Calculated properties

formula; symmetry; method; remark; calculated band gap [eV]
CdHgSSe; P3m1, No. 156; MS-B86bl; doubtful: so small a gap may close between the k-points; 0.1
ZrSeTe; I2₁2₁2₁, No. 24; optB86b-vdW; -; 1.1